According to RPA@r²SCAN, ZnSnTeO6 in P312, no. 149 has a formation energy from the elements of -1.5 eV per atom.
At the rVV10 level, Ga2O3 (gallium(III) oxide) in R-3, no. 148 (pressure: 9 GPa) shows a calculated band-gap energy of 3.1 eV. As measured, Ga2O3 (monoclinic, C2/m) at ambient pressure has a band gap of 4.9 eV.